Calculated properties

Formula; Case; Functional; Remark; Change in ionisation energy from the bare film (from the bulk band edge, mean of both faces) [eV]
freestanding HfO2 membrane with (210) faces and 8 cation layers, derived from the antipolar orthorhombic Pbca polymorph; orientation given for a 10.0 × 5.2 × 5.0 Å bulk cell, each surface carrying 6 adsorbed H2O per 73 Å²; one-shot HSE06 on r2SCAN+rVV10 orbitals and geometries; "not checked against measurements; sensitive to the arrangement of H"; -0.01
unsupported (112) nanosheet comprising 8 cationic layers of t-ZrO2 (P42/nmc); orientation given for a 3.6 × 3.6 × 5.2 Å bulk cell, each surface carrying 2 adsorbed H2O per 37 Å²; one-shot HSE06 on r2SCAN+rVV10 orbitals and geometries; "not checked against measurements; the bare film is only metastable; it may have no barrier to the lower form; sensitive to the arrangement of H; only metastable"; -0.12
freestanding Hf0.5Zr0.5O2 membrane with (010) faces and 4 cation layers, derived from the polar oIII polymorph (Pca2_1); polar c axis, layer-by-layer Hf/Zr ordering, 2 adsorbed H2O per face per 27 Å² surface unit cell; r2SCAN+rVV10; "not checked against measurements; the bare film is only metastable; sensitive to the arrangement of H"; -0.49